{"formula": "trigonal Cl6PbRbSb", "sg": "P312, No. 149", "xc": "PBEsol+D3", "remark": "doubtful: it relaxed to a cell whose proportions differ from the given one's by over 8%", "elastic Debye temperature [K]": 100.4}
{"formula": "orthorhombic O3SrZn2", "sg": "Immm, No. 71", "xc": "DFT (PBEsol)", "elastic Debye temperature [K]": 448.0}
{"formula": "tetragonal AlBiO2S", "sg": "P4mm, No. 99", "xc": "DFT (PBEsol)", "elastic Debye temperature [K]": 387.2}
{"formula": "orthorhombic AuCaCu", "sg": "Imm2, No. 44", "xc": "DFT (PBEsol)", "elastic Debye temperature [K]": 221.2}
{"formula": "monoclinic Ag2In3Ir", "sg": "P2/m, No. 10", "xc": "DFT (PBEsol)", "elastic Debye temperature [K]": 186.9}
{"formula": "rhombohedral AuBa2", "sg": "R-3m, No. 166", "xc": "DFT (PBEsol)", "elastic Debye temperature [K]": 94.65}
{"formula": "trigonal ordered Mg0.375Cd0.125Zn0.5S", "sg": "P3m1, No. 156", "xc": "DFT (PBEsol)", "elastic Debye temperature [K]": 317.3}
{"formula": "tetragonal Si5Sn", "sg": "I-4m2, No. 119", "xc": "WC", "elastic Debye temperature [K]": 468.2}
{"formula": "orthorhombic BiLi3Se4", "sg": "Cmmm, No. 65", "xc": "DFT (PBEsol)", "elastic Debye temperature [K]": 237.8}
{"formula": "WTiSi2", "sg": "P21/m", "xc": "DFT (PBEsol)", "elastic Debye temperature [K]": 483.3}
{"formula": "hexagonal GeNbRu", "sg": "P-6m2, No. 187", "xc": "DFT (PBEsol)", "elastic Debye temperature [K]": 416.9}
{"formula": "monoclinic ordered Sc2P0.5As0.5Bi", "sg": "P2/m, No. 10", "xc": "DFT (PBEsol)", "elastic Debye temperature [K]": 272.2}
{"formula": "Na2MgSiSe4", "sg": "I-42m", "xc": "N12", "elastic Debye temperature [K]": 225.0}
{"formula": "FePd5", "sg": "P-62m", "xc": "DFT (PBEsol)", "elastic Debye temperature [K]": 327.5}
{"formula": "tetragonal HfRhZr2", "sg": "P4/mmm, No. 123", "xc": "HSE06 hybrid DFT", "elastic Debye temperature [K]": 267.3}
{"formula": "TaIr", "sg": "I41/amd", "xc": "HISS", "elastic Debye temperature [K]": 316.4}
{"formula": "orthorhombic MoZn5", "sg": "Cmmm, No. 65", "xc": "r2SCAN meta-GGA", "elastic Debye temperature [K]": 386.7}
{"formula": "Zn2GeTe4", "sg": "I-42m", "xc": "DFT (PBEsol)", "elastic Debye temperature [K]": 191.7}
{"formula": "tetragonal CdLi2Se4Si", "sg": "I-42m, No. 121", "xc": "DFT (PBEsol)", "elastic Debye temperature [K]": 218.5}
{"formula": "Sr4HfGe3O12", "sg": "P-1", "xc": "DFT (PBEsol)", "elastic Debye temperature [K]": 510.1}
{"formula": "tetragonal ordered Ba0.5Sr0.5CuSF", "sg": "P4mm, No. 99", "xc": "BEEF-vdW", "elastic Debye temperature [K]": 290.9}
{"formula": "monoclinic C4Nb2TiW", "sg": "Cm, No. 8", "xc": "DFT (PBEsol)", "elastic Debye temperature [K]": 563.3}
{"formula": "monoclinic Ca4CuO6Zn", "sg": "C2/m, No. 12", "xc": "DFT (PBEsol)", "elastic Debye temperature [K]": 542.1}
{"formula": "monoclinic ordered Cs0.2Rb0.4K0.4H", "sg": "C2/m, No. 12", "xc": "r2SCAN meta-GGA", "elastic Debye temperature [K]": 210.6}